Calculated properties

According to r²SCAN, a neutral Zr monovacancy in tetragonal ordered Hf0.5Zr0.5O2 [I41md] (48-atom simulation cell) has a total spin moment m_s of the cell of 4 μ_B and a highest spin magnetic moment among all atomic sites of 0.787 μ_B.